DFT results

When triclinic PbSnGe2Se2S2 (space group #1) is calculated with LDA (remark: doubtful: it includes the strain energy of another functional's geometry), the energy of mixing from SnGe3Se2S2 and SnPb3Se2S2 in the Pm structure is 5.424 meV/atom.
When D019 SnTi3(0001) (space group #194) (9.5 Å film) is calculated with PBE, the work function is 4.28 eV.
We ran LDA on monoclinic ordered Cs1.5K0.5Se3 (space group #8) and found that its electron effective mass is 0.48 electron masses.
When SbGaSe2Te (space group Pm) is calculated with LDA, the density of states within about 0.4 eV of the Fermi level is 0.312 states/eV per atom.
When an atomically thin sheet of rhombohedral GeSb2Se2Te2 (space group #160) (1 layer) is calculated with r²SCAN+rVV10 (remark: doubtful), the electron affinity is 5.40 eV.
When orthorhombic MoTiSi4(110) (space group #22) (4.0 Å film) is calculated with PBEsol, the calculated band gap is 0.00 eV.
When a sheet of beta-GaSe (space group P63/mmc) (1 layer) is calculated with PBE0@PBE, the electron affinity is 3.09 eV. Measurements on GaSe (phase not stated) find an electron affinity of 3.35 eV.
When Mg substituting for Ag in chalcopyrite AgGaS2 (space group I-42d) (1 in 8) is calculated with LDA, the substitution energy is -1.12 eV.
When orthorhombic dilanthanum trisulfide (space group #62) is calculated with LDA, the calculated smallest direct gap is 0.729 eV. Experimentally, La2S3 (γ, Th3P4-defect structure, I-43d) has an optical gap of 2.9 eV.
When trigonal ordered In0.5Ga0.5Se (space group #164) is calculated with MACE-MPA-0+D3(BJ) (machine-learned potential), the formation energy is -0.53 eV per atom.
We ran PBE on the point defect Bi_{Se} in trigonal PtSeTe (space group #156) (1 in 9) (remark: doubtful: the average over energy may be far from the value at the Fermi level itself, and can even change the other way) and found that its density of states within about 0.4 eV of the Fermi level is 0.329 states/eV per atom.
We ran PBE on monoclinic Rh3Te4 (space group #12) and found that its density of states within about 0.4 eV of the Fermi level is 0.561 states/eV per atom.
When ZrGaH3 (space group Cmcm) is calculated with LDA (remark: doubtful: the cell's symmetry or starting geometry may have kept it from a lower structure), the density of states within about 0.2 eV of the Fermi level is 0.230 states/eV per atom.
When the point defect Sb_{S} in a sheet of hafnium(IV) sulfide (12.5% Sb) is calculated with PBE, the work function is 5.57 eV.
We ran PBE+D3(BJ) on NbSe2 (space group P63/mmc) and found that its lattice constant a is 3.423 Å, its lattice constant c is 12.57 Å, its density is 6.532 g/cm³, its mean distance to the nearest neighbour is 2.594 Å and its mean spacing of the layers is 6.284 Å. In the lab, it shows a = 3.44 Å (2H (C27)) and a density of 6.3 g/cm³.
We ran PBE on tetragonal perovskite strontium zirconium trioxide and found that its calculated band gap is 3.64 eV.
We ran r²SCAN+D3(BJ) on a sheet of Bi2Sb4Se6Te3 (space group C2/m) (1 layer) and found that its cleavage energy is 0.32 J/m².
We ran PBE+D3(BJ) on a sheet of Bi3SbTe6 (space group Cm) (2 layers) (remark: doubtful) and found that its electron affinity is 4.41 eV.
We ran WC on hcp hafnium metal(0001) (space group #194) (22.7 Å film) (remark: doubtful: it includes the strain energy of another functional's geometry) and found that its surface energy is 1.84 J/m².
When an atomically thin sheet of monoclinic BiSb3Te6 (space group #8) (2 layers) is calculated with PBE+D3(BJ), the cleavage energy is 0.47 J/m².
We ran rev-vdW-DF2 on cubic Zr4CN3 (space group #221) and found that its energy of mixing from ZrN and ZrC in the Fm-3m structure is -27.50 meV/atom.
When the neutral point defect Cd_{Sn} (site 1 of 2) in monoclinic Sn3Cd3Cu2O8 (space group #5) (32-atom cell, from the pure elements) is calculated with vdW-DF-cx (remark: doubtful: it includes the strain energy of another functional's geometry), the formation energy is 1.13 eV.
When an atomically thin sheet of trigonal ZrSSe (space group #156) (1 layer) is calculated with LDA, the calculated smallest direct gap is 1.148 eV.
When zinc blende gallium bismide is calculated with PBE, the lattice constant a is 6.453 Å.